Calculated properties

Compound & Space group & Case & Functional & Remark & Result \\
\hline
corundum (aluminium oxide) & - & fluorine atom occupying an oxygen lattice site adjacent to a hydrogen interstitial defect ($\mathrm{F_{O}}$–$\mathrm{H_{i}}$), q = +1, S = 1/2, approximately C1 symmetry & DD-PBE0 on HSE06 geometries & this charge is never the stable one & spin population summed over all Al atoms 0.01 electrons; spin population summed over all F atoms 0.03 electrons; spin population summed over all H atoms 0.67 electrons; spin population summed over all O atoms 0.28 electrons \\
ordered Hf$_{0.5}$Zr$_{0.5}$O$_{2}$ & No. 7 & aluminum atom occupying a hafnium lattice site adjacent to a vacancy on the oxygen sublattice ($\mathrm{Al_{Hf}}$–$\mathrm{V_{O}}$), polar orthorhombic phase, alternating Hf/Zr (001) layers, charge state 0, S = 1/2, O site coordinated by 2 Hf and 2 Zr (average distance 2.19 Å), approximately C1 symmetry & PBEsol on HSE06 geometries & - & spin population summed over all Al atoms 0.00 electrons; spin population summed over all Hf atoms 0.27 electrons; spin population summed over all O atoms 0.31 electrons; spin population summed over all Zr atoms 0.41 electrons \\
elemental silicon & - & substitutional aluminum adjacent to a cobalt interstitial defect ($\mathrm{Al_{Si}}$–$\mathrm{Co_{i}}$), defect charge 0, total spin 1, approximate point group C3v & DD-PBE0 on HSE06 geometries & - & spin population summed over all Al atoms 0.07 electrons; spin population summed over all Co atoms 1.58 electrons; spin population summed over all Si atoms 0.35 electrons \\
α-quartz silicon(IV) oxide & No. 154 & aluminum atom occupying a silicon lattice site adjacent to a hydrogen interstitial defect ($\mathrm{Al_{Si}}$–$\mathrm{H_{i}}$), q = -1, S = 1/2, approximately C1 symmetry & DD-PBE0 on HSE06 geometries & this charge is never the stable one & spin population summed over all Al atoms 0.00 electrons; spin population summed over all H atoms 0.84 electrons; spin population summed over all O atoms 0.16 electrons; spin population summed over all Si atoms 0.00 electrons \\
aluminium nitride & - & oxygen atom occupying a nitrogen lattice site adjacent to a vacancy on the aluminum sublattice ($\mathrm{O_{N}}$–$\mathrm{V_{Al}}$), Q = +1, S = 3/2, point group ~Cs & DD-PBE0 on HSE06 geometries & a state with opposed spins is lower; the ground state is unsure & spin population summed over all Al atoms 0.03 electrons; spin population summed over all N atoms 2.95 electrons; spin population summed over all O atoms 0.01 electrons \\
baddeleyite-type hafnium dioxide & - & aluminum atom occupying a hafnium lattice site adjacent to a fluorine interstitial defect ($\mathrm{Al_{Hf}}$–$\mathrm{F_{i}}$), q = -1, S = 1/2, approximately C1 symmetry & PBEsol on HSE06 geometries & this charge is never the stable one & spin population summed over all Al atoms 0.00 electrons; spin population summed over all F atoms 0.00 electrons; spin population summed over all Hf atoms -0.02 electrons; spin population summed over all O atoms 1.02 electrons \\
indium gallium zinc oxide & No. 10 & aluminum atom occupying a gallium lattice site adjacent to a vacancy on the gallium sublattice ($\mathrm{Al_{Ga}}$–$\mathrm{V_{Ga}}$), Ga/Zn row ordering, q = -2, S = 1/2, near-Cs symmetry & PBEsol on HSE06 geometries & - & spin population summed over all Al atoms -0.01 electrons; spin population summed over all Ga atoms 0.00 electrons; spin population summed over all In atoms 0.00 electrons; spin population summed over all O atoms 0.97 electrons; spin population summed over all Zn atoms 0.04 electrons \\
4H-carborundum & No. 186 & aluminum atom occupying a silicon lattice site adjacent to a vacancy on the carbon sublattice ($\mathrm{Al_{Si}}$–$\mathrm{V_{C}}$), 4H, charge state -2, S = 1/2, hexagonal Si and quasi-cubic C sites, approximately Cs symmetry & r2SCAN on HSE06 geometries & - & spin population summed over all Al atoms 0.09 electrons; spin population summed over all C atoms 0.29 electrons; spin population summed over all Si atoms 0.61 electrons \\
m-zirconium oxide & - & aluminum atom occupying a zirconium lattice site ($\mathrm{Al_{Zr}}$), Q = +1, S = 1, ~C1 & r2SCAN on HSE06 geometries & a lower, rearranged state exists & spin population summed over all Al atoms -0.01 electrons; spin population summed over all O atoms 2.08 electrons; spin population summed over all Zr atoms -0.07 electrons \\